Computed values

Crystal & System & Method & Remark & Result \\
\hline
HfO2/GaAs(110) interface with a nearby oxygen vacancy & 2.0 Å into the amorphous HfO2 from interface 1, the upper (110) face of GaAs against HfO2, at a site bonded to 3 Hf & TASK & one site in one model; a metastable level in HSE06; the same calculation in HSE06 missed its lab check & energy of the -1/-2 transition level relative to the valence-band edge of GaAs 0.89 eV \\
Ga vacancy near the Al2O3/Ga-terminated GaAs(001) interface & 0.8 Å into the GaAs from interface 1, the upper cation-terminated (001) face of GaAs against Al2O3, at a site bonded to 2 As + 2 O & HISS & one site in one model; a metastable level in HSE06; includes a wider rearrangement of the stack; not converged with the cell's size; the same calculation in HSE06 missed its lab check & energy of the +1/0 transition level relative to the valence-band edge of GaAs 0.49 eV \\